Q: What does r2SCAN on r2SCAN+rVV10 geometries give for In_Al substitutional defect at the 180° DW on (11-20) in wz-AlN (defect in the 0 charge state, armchair inversion domain wall, 1 defect/107 Å² of wall) (remark: not checked against measurements)?
A: The domain-wall binding energy of the defect (positive = bound) is 0.016 eV and the defect energy offset between the two domains, magnitude is 0.000 eV.

Task: estimate the PBEsol on HSE06 geometries result for the model's 39 Si atoms bonded to four O in the amorphous SiO2 in a stack of monoclinic HfO2(001) on amorphous SiO2 (remark: atoms' shifts narrowly missed their lab check; one small model of the interface; the frozen core made Si's shifts 12% too large in test molecules).
Answer: average Si 2p binding-energy shift in the initial-state approximation, referenced to the mean of the silicon atoms inside the amorphous SiO2 -0.05 eV, min ΔE_B(Si 2p, initial state) relative to the amorphous SiO2 interior mean -0.61 eV and maximum initial-state Si 2p core-level shift relative to the mean line inside the amorphous SiO2 0.49 eV

Q: What does transition-state theory on optB88-vdW//r2SCAN+rVV10 give for the reaction [C5HF6O2]* + Ru(tmm)(CO)3 → [C5HF6O2]Ru(tmm)(CO)2* + CO (Ru(tmm)(CO)3 = tricarbonyl(trimethylenemethane)ruthenium) at a full inhibitor layer of hexafluoroacetylacetone (enol) (bound by Hhfac → C5HO2F6* + ½ H2; 2.8 per nm²) on bare (100) face of TiN (cell footprint 1.78 nm², gas pressure set to 10 Pa) (remark: not checked against measurements; from a constrained structure, not a true saddle; its electronic state is in doubt; with estimated vibrations)?
A: The decadic logarithm of the rate coefficient in s⁻¹ for reaction out of the adsorbed state at 250 °C is -44.5.

Q: What does RPBE//rev-vdW-DF2 give for CH2N(a) → HCN(a) + H(a) on HfN(100)-Hf/N (remark: not checked against measurements; the program warned about an electronic state)?
A: The reaction energy with each species adsorbed separately is 0.05 eV.

Task: estimate the PBEsol on r2SCAN+rVV10 geometries result for a free-standing ZrO2 slab (parent phase: non-polar orthorhombic Pbcn, orientation: (111), cation layers: 5) (reference cell for hkl: 5.0 × 5.6 × 5.2 Å, adsorbate loading per face: 2 H2O per 48 Å²) (remark: not checked against measurements; the Pbcn crystal isn't quite a minimum; it may have no barrier to the lower form; sensitive to the arrangement of H; only metastable).
Answer: vacuum-level difference ΔE_vac between the two sides (absolute value) 0.00 eV

Q: What does RPBE on rescaled r2SCAN geometries give for the sulfur interstitial (S_i) in Pd [No. 225] (H2S and H2 partial pressures of 1 bar each, compound formation neglected) (remark: not checked against measurements; run without spin, though r2SCAN would give the crystal moments)?
A: The common logarithm of the equilibrium S-to-host atom ratio in solid solution at 100 °C is -10.5, the common logarithm of the equilibrium S-to-host atom ratio in solid solution at 400 °C is -7.1 and the common logarithm of the equilibrium S-to-host atom ratio in solid solution at 800 °C is -5.4.

Task: estimate the rev-vdW-DF2 result for the reaction cyclo[CH(SiCl)CHCHCHCH]* → cyclo[CH(Si)CHCHCHCH]* + Cl* on Si-terminated tetragonal MoSi2(112) (remark: this method missed its lab check; the surface itself rearranges).
Answer: E_a from the adsorbed reactant 0.54 eV

Q: What does HSE06 hybrid DFT give for extra F atom at an interstitial site near the amorphous HfO2/amorphous InGa3Zn2O8 interface (within the a-HfO2 film, 0.1 Å away from interface no. 1, (1 Hf, 1 Zn)-coordinated at net charge +1, (2 Hf, 1 Zn)-coordinated at net charge -1) (remark: one site in one model; this method missed its lab check; includes rebonding)?
A: The vertical charge transition level above the VBM of amorphous InGa3Zn2O8 (charge 0 → -1) is 2.64 eV, the E(q = -1, geometry of q = 0) − E(q = -1, relaxed geometry) is 1.38 eV and the configuration coordinate displacement ΔQ for the 0/-1 transition is 4.5 amu^½ Å.